Calculated properties

WMoO₆ (P4mm), at a pressure of 6 GPa by PBE (remark: without LO-TO splitting) => highest optical phonon frequency at Γ 1034 cm⁻¹
LiPt (Pm-3m) by WC => density of states within about 0.2 eV of the Fermi energy 0.360 states/eV per atom